formula & symmetry & method & result \\
\hline
Hg$_3$SSe$_2$ & Cc & GAM & enthalpy of formation 0.0 eV/atom \\
WRuAl$_2$ & P4/mmm & DFT (PBEsol) & elastic modulus C$_{44}$ 117.9 GPa; polarization-averaged intraband plasma energy 6.053 eV; ω$_p$ (basal plane) 6.840 eV; bare c-axis plasma frequency ω$_p$,c 4.040 eV; ⟨ρλ⟩ (orientational average) 7.794 10⁻¹⁶ Ω m²; basal-plane ρλ 6.278 10⁻¹⁶ Ω m² \\